gaseous Cu(acac)2, name: bis(acetylacetonato)copper | G0W0@ωB97X-D3(BJ)//ωB97X-D3(BJ) (remark: not checked against measurements) | IE of occupied level 19, numbered from the top with degenerate levels merged 12.6 eV | IE of occupied level 20, numbered from the top with degenerate levels merged 12.8 eV | IE of occupied level 21, numbered from the top with degenerate levels merged 13.0 eV | IE of occupied level 22, numbered from the top with degenerate levels merged 13.1 eV | IE of occupied level 23, numbered from the top with degenerate levels merged 13.2 eV | IE of occupied level 24, numbered from the top with degenerate levels merged 13.3 eV
gaseous Y(MeCp)2, name: bis(methylcyclopentadienyl)yttrium | G0W0@ωB97X-D3(BJ)//ωB97X-D3(BJ) (remark: not checked against measurements) | IE of occupied level 19, numbered from the top with degenerate levels merged 31.3 eV
gaseous PdF(hfac), name: fluoro(hexafluoroacetylacetonato)palladium | G0W0@ωB97X-D3(BJ)//ωB97X-D3(BJ) (remark: not checked against measurements) | IE of occupied level 19, numbered from the top with degenerate levels merged 19.3 eV | IE of occupied level 20, numbered from the top with degenerate levels merged 21.0 eV | IE of occupied level 21, numbered from the top with degenerate levels merged 21.7 eV | IE of occupied level 22, numbered from the top with degenerate levels merged 22.7 eV | IE of occupied level 23, numbered from the top with degenerate levels merged 24.4 eV | IE of occupied level 24, numbered from the top with degenerate levels merged 25.3 eV
gaseous Mo(NtBu)(NH2)2, name: diamido(tert-butylimido)molybdenum | G0W0@ωB97X-D3(BJ)//ωB97X-D3(BJ) (remark: not checked against measurements; a ground state's spin is unsure) | IE of occupied level 19, numbered from the top with degenerate levels merged 26.6 eV
gaseous Ta(NtBu)(NH2)2, name: diamido(tert-butylimido)tantalum | G0W0@ωB97X-D3(BJ)//ωB97X-D3(BJ) (remark: not checked against measurements) | IE of occupied level 19, numbered from the top with degenerate levels merged 26.1 eV
gaseous HfCl4(thf), name: tetrachloro(tetrahydrofuran)hafnium | G0W0@ωB97X-D3(BJ)//ωB97X-D3(BJ) (remark: not checked against measurements) | IE of occupied level 19, numbered from the top with degenerate levels merged 20.9 eV | IE of occupied level 20, numbered from the top with degenerate levels merged 24.0 eV | IE of occupied level 21, numbered from the top with degenerate levels merged 24.3 eV | IE of occupied level 22, numbered from the top with degenerate levels merged 24.5 eV | IE of occupied level 23, numbered from the top with degenerate levels merged 24.8 eV | IE of occupied level 24, numbered from the top with degenerate levels merged 26.2 eV
gaseous MoCl5(OMe2), name: pentachloro(dimethyl ether)molybdenum | G0W0@ωB97X-D3(BJ)//ωB97X-D3(BJ) (remark: not checked against measurements) | IE of occupied level 19, numbered from the top with degenerate levels merged 17.9 eV | IE of occupied level 20, numbered from the top with degenerate levels merged 22.5 eV | IE of occupied level 21, numbered from the top with degenerate levels merged 24.2 eV | IE of occupied level 22, numbered from the top with degenerate levels merged 24.5 eV | IE of occupied level 23, numbered from the top with degenerate levels merged 24.8 eV | IE of occupied level 24, numbered from the top with degenerate levels merged 25.2 eV
gaseous Ga(MeCp)Me, name: methyl(methylcyclopentadienyl)gallium | G0W0@ωB97X-D3(BJ)//ωB97X-D3(BJ) (remark: not checked against measurements) | IE of occupied level 19, numbered from the top with degenerate levels merged 22.1 eV | IE of occupied level 20, numbered from the top with degenerate levels merged 23.8 eV | IE of occupied level 21, numbered from the top with degenerate levels merged 25.3 eV | IE of occupied level 22, numbered from the top with degenerate levels merged 26.9 eV
gaseous RhCp(CO)2, name: dicarbonyl(cyclopentadienyl)rhodium | G0W0@ωB97X-D3(BJ)//ωB97X-D3(BJ) (remark: not checked against measurements) | IE of occupied level 19, numbered from the top with degenerate levels merged 34.4 eV
gaseous RuF3(NH2), name: amidotrifluororuthenium | G0W0@ωB97X-D3(BJ)//ωB97X-D3(BJ) (remark: not checked against measurements; a ground state's spin is unsure) | IE of occupied level 19, numbered from the top with degenerate levels merged 17.0 eV | IE of occupied level 20, numbered from the top with degenerate levels merged 17.0 eV | IE of occupied level 21, numbered from the top with degenerate levels merged 17.7 eV | IE of occupied level 22, numbered from the top with degenerate levels merged 18.3 eV | IE of occupied level 23, numbered from the top with degenerate levels merged 18.8 eV | IE of occupied level 24, numbered from the top with degenerate levels merged 27.5 eV
gaseous dmamp, name: 1-dimethylamino-2-methyl-2-propoxyl radical | G0W0@ωB97X-D3(BJ)//ωB97X-D3(BJ) (remark: not checked against measurements) | IE of occupied level 19, numbered from the top with degenerate levels merged 16.3 eV | IE of occupied level 20, numbered from the top with degenerate levels merged 16.5 eV | IE of occupied level 21, numbered from the top with degenerate levels merged 18.0 eV | IE of occupied level 22, numbered from the top with degenerate levels merged 19.9 eV | IE of occupied level 23, numbered from the top with degenerate levels merged 22.6 eV | IE of occupied level 24, numbered from the top with degenerate levels merged 23.1 eV
gaseous Rh(dmae)2, name: bis(2-dimethylaminoethoxo)rhodium | G0W0@ωB97X-D3(BJ)//ωB97X-D3(BJ) (remark: not checked against measurements) | IE of occupied level 19, numbered from the top with degenerate levels merged 13.5 eV | IE of occupied level 20, numbered from the top with degenerate levels merged 14.1 eV | IE of occupied level 21, numbered from the top with degenerate levels merged 14.3 eV | IE of occupied level 22, numbered from the top with degenerate levels merged 14.4 eV | IE of occupied level 23, numbered from the top with degenerate levels merged 14.9 eV | IE of occupied level 24, numbered from the top with degenerate levels merged 15.8 eV
gaseous Fe(iPr-amd), name: (N,N'-diisopropylacetamidinato)iron | G0W0@ωB97X-D3(BJ)//ωB97X-D3(BJ) (remark: not checked against measurements; a ground state's spin is unsure) | IE of occupied level 19, numbered from the top with degenerate levels merged 12.9 eV | IE of occupied level 20, numbered from the top with degenerate levels merged 13.2 eV | IE of occupied level 21, numbered from the top with degenerate levels merged 13.6 eV | IE of occupied level 22, numbered from the top with degenerate levels merged 13.7 eV | IE of occupied level 23, numbered from the top with degenerate levels merged 13.7 eV | IE of occupied level 24, numbered from the top with degenerate levels merged 13.7 eV
gaseous Ir(EtCp)(CO), name: carbonyl(ethylcyclopentadienyl)iridium | G0W0@ωB97X-D3(BJ)//ωB97X-D3(BJ) (remark: not checked against measurements; a ground state's spin is unsure) | IE of occupied level 19, numbered from the top with degenerate levels merged 15.7 eV | IE of occupied level 20, numbered from the top with degenerate levels merged 15.9 eV | IE of occupied level 21, numbered from the top with degenerate levels merged 17.2 eV | IE of occupied level 22, numbered from the top with degenerate levels merged 18.1 eV | IE of occupied level 23, numbered from the top with degenerate levels merged 18.4 eV | IE of occupied level 24, numbered from the top with degenerate levels merged 18.5 eV
gaseous Mo(iPrCp)H2, name: dihydrido(isopropylcyclopentadienyl)molybdenum | G0W0@ωB97X-D3(BJ)//ωB97X-D3(BJ) (remark: not checked against measurements) | IE of occupied level 19, numbered from the top with degenerate levels merged 14.5 eV | IE of occupied level 20, numbered from the top with degenerate levels merged 15.1 eV | IE of occupied level 21, numbered from the top with degenerate levels merged 15.7 eV | IE of occupied level 22, numbered from the top with degenerate levels merged 17.3 eV | IE of occupied level 23, numbered from the top with degenerate levels merged 18.2 eV | IE of occupied level 24, numbered from the top with degenerate levels merged 18.5 eV
gaseous ZrCl2(NMe2)2, name: dichlorobis(dimethylamido)zirconium | G0W0@ωB97X-D3(BJ)//ωB97X-D3(BJ) (remark: not checked against measurements) | IE of occupied level 19, numbered from the top with degenerate levels merged 37.1 eV